Task: estimate the DFT (r2SCAN) result for an indium dangling bond with two P neighbours and one O neighbour plus an added H atom, near a HfO$_{2}$/InP(001) (In-terminated) interface (1.0 Å into the InP from interface 2, the lower cation-terminated (001) face of InP against HfO2) (remark: one site in one model; a lower structure may be missing; not checked against measurements).
Answer: passivation reaction energy (negative if exothermic) exchanging atoms with H2 molecules (Fermi level at mid-gap of InP) 0.92 eV

Q: What does DFT (r2SCAN) give for V_As + H near the Al$_{2}$O$_{3}$/In$_{0.5}$Ga$_{0.5}$As(001) interface with cation termination (4.9 Å into the In0.5Ga0.5As from interface 1, the upper cation-terminated (001) face of In0.5Ga0.5As against Al2O3) (remark: one site in one model; includes a wider rearrangement of the stack; not checked against measurements)?
A: The passivation reaction energy (negative if exothermic) exchanging atoms with H2 molecules (Fermi level at mid-gap of In0.5Ga0.5As) is -0.15 eV.

Q: What does DFT (r2SCAN) give for P_Si–H complex near the interface of HfO$_{2}$/SiO$_{2}$ on Si$_{0.75}$Ge$_{0.25}$(001) strained to Si (2.1 Å into the Si0.75Ge0.25 from interface 1, the upper (001) face of Si0.75Ge0.25 against SiO2) (remark: one site in one model; includes a wider rearrangement of the stack; not checked against measurements)?
A: The passivation reaction energy (negative if exothermic) exchanging atoms with H2 molecules (Fermi level at mid-gap of Si0.75Ge0.25) is -0.66 eV.

Task: estimate the HISS result for an N vacancy with added H near the interface of Si$_{3}$N$_{4}$ on the polar faces of GaN (1.4 Å into the amorphous Si3N4 from interface 2, the N face, (000-1), of GaN against Si3N4) (remark: one site in one model; the passivant doesn't stay bonded at the defect; its depth differs with its charge; not checked against measurements).
Answer: passivation reaction energy (negative if exothermic) exchanging atoms with H2 molecules (Fermi level at mid-gap of GaN) -2.06 eV

Task: estimate the hybrid DFT (HSE06) result for O vacancy decorated with 2 H atoms near the amorphous HfO$_{2}$/amorphous SiO$_{2}$ interface (0.8 Å into the amorphous SiO2 from interface 1) (remark: one site in one model; not checked against measurements).
Answer: passivation reaction energy (negative if exothermic) exchanging atoms with H2 molecules (Fermi level at mid-gap of amorphous HfO2) 0.03 eV

Task: estimate the DFT (r2SCAN) result for a regular Si-Si bond with added H near the interface of SiO2 on Si0.75Ge0.25(001) strained to Si (1.5 Å into the Si0.75Ge0.25 from interface 1) (remark: one site in one model; the passivant doesn't stay bonded at the defect; the defect moves or rebonds away from this site; not checked against measurements).
Answer: passivation reaction energy (negative if exothermic) exchanging atoms with H2 molecules (Fermi level at mid-gap of Si0.75Ge0.25) 0.20 eV

Q: What does hybrid DFT (HSE06) give for the H-decorated N dangling bond at an Si–N–Si site close to the Si$_{3}$N$_{4}$-on-Si(001) interface (0.1 Å into the amorphous Si3N4 from interface 2) (remark: one site in one model; a lower structure may be missing; not checked against measurements)?
A: The passivation reaction energy (negative if exothermic) exchanging atoms with H2 molecules (Fermi level at mid-gap of Si) is -1.96 eV.

Task: estimate the hybrid DFT (HSE06) result for a Si dangling bond (backed by three O) with added H near the interface of SiO2 on Si0.5Ge0.5(001) strained to Si (3.2 Å into the amorphous SiO2 from interface 2) (remark: one site in one model; a lower structure may be missing; this method missed its lab check).
Answer: passivation reaction energy (negative if exothermic) exchanging atoms with H2 molecules (Fermi level at mid-gap of Si0.5Ge0.5) -1.97 eV

Q: What does HISS give for a Zn vacancy with added 2 H near the interface of amorphous Al2O3 on ZnO(11-20) (2.3 Å into the ZnO from interface 1) (remark: one site in one model; not checked against measurements)?
A: The passivation reaction energy (negative if exothermic) exchanging atoms with H2 molecules (Fermi level at mid-gap of ZnO) is -5.93 eV.